| crystal | space group | system | method | CBM spin splitting (G0W0+SOC, r²SCAN+U starting point) [eV] |
|---|---|---|---|---|
| Cu3HgMnSbO6 | #1 | start: r²SCAN+U | G0W0 from r2SCAN+U with spin-orbit coupling | 0.00 |